PbSnS2, (10-10) slab, parent-cubic {211} orientation, thickness of about 8 Å, with replacement of the outermost lead by zinc / HSE / ionization potential (IP): 5.01 eV